- ordered MgS0.25Se0.5Te0.25 (space group Ama2, #40): PBEsol formation energy -1.1 eV/atom
- HgMoO4 (space group P2/c, #13): r2SCAN harmonic average of the effective mass of holes over crystal directions 1.074 mₑ
- ordered Hf0.25Zr0.75Si0.5Ge0.5 (space group Pm, #6), on the lattice of HfTi3Si2Ge2: LAK electronic DOS in a window of about ±0.2 eV centered on the Fermi energy 0.194 states/eV per atom
- CrGeAl2 (space group I4/mmm), at 20 GPa: PBEsol net magnetization 0.0 μB/atom
- L12 CrPd3 (space group Pm-3m, #221), +0.8% biaxial strain in the (001) plane: HSE06 (remark: doubtful) cell volume per atom 15 Å^3/atom
- Fe2Co (space group P-3m1, #164), +1.2% biaxial strain in the (0001) plane: PBEsol+SOC electronic DOS in a window of about ±0.2 eV centered on the Fermi energy 0.705 states/eV per atom, maximum atom-resolved spin moment 2.520 μ_B, max. abs. orbital moment on a single atom 0.084 μ_B
- Mn3Pd11 (space group C2/m, #12): PBEsol calculated band gap 0.0 eV
- RuPtPdSi3 (space group P4mm, #99): PBEsol electronic DOS in a window of about ±0.2 eV centered on the Fermi energy 0.411 states/eV per atom
- cubic V4GaS8, -1.5% biaxial strain in the (001) plane: LAK electronic DOS in a window of about ±0.4 eV centered on the Fermi energy 0.643 states/eV per atom
- SiSe2 (space group P-3m1), -3% uniaxial strain along [11-20], other dimensions held: HSE06+D3 nearest-neighbor distance averaged over all atoms 2.415 Å, shortest bond length from Se to its first coordination sphere 2.415 Å, longest Se–neighbour distance in the first coordination sphere 2.450 Å
- CdCrF6 (space group R-3, #148): r2SCAN maximum atom-resolved spin moment 1.726 μ_B
- Ti2Fe3Al (space group P4/mmm, #123), +1% uniaxial strain along [001]: r2SCAN electronic DOS in a window of about ±0.2 eV centered on the Fermi energy 0.839 states/eV per atom, strain energy Es 1.049 meV per atom, uniaxial stress (+ tensile, − compressive) 3.219 GPa
- ReW2S2Se4 (space group P3m1): r²SCAN+rVV10 electronic DOS in a window of about ±0.2 eV centered on the Fermi energy 0.238 states/eV per atom
- Ca7Bi3O2 (space group I4/mmm), +1.6% biaxial strain in the (001) plane: PET-OMat-S (machine-learned potential) cell volume per atom 26 Å^3/atom
- Sc2PdSi2 (space group C2/m, #12), -1.2% uniaxial strain along [001]: PBEsol (remark: doubtful: the average over energy may be far from the value at the Fermi level itself, and can even change the other way) electronic DOS in a window of about ±0.2 eV centered on the Fermi energy 0.705 states/eV per atom
- LaY2RhPd2Al3 (space group Amm2, #38): mBEEF cell volume per atom 20 Å^3/atom